{"compound": "4H-carborundum", "space_group": "P6₃mc", "system": "N in an interstitial position, 4H polytype, charge 0, spin 1/2, about Cs symmetry, nucleus: C with 4 Si at 1.84 to 1.89 Å, 3.83 Å from the atom with the most spin", "method": "HSE06", "A(¹³C) principal value (smallest in magnitude) [MHz]": 10.9, "¹³C hyperfine principal value A_2 (intermediate in magnitude) [MHz]": 11.0, "largest-magnitude principal value of the ¹³C hyperfine tensor [MHz]": 16.1, "part of the ¹³C hyperfine constant a_iso due to core-electron spin polarization [MHz]": -1.36}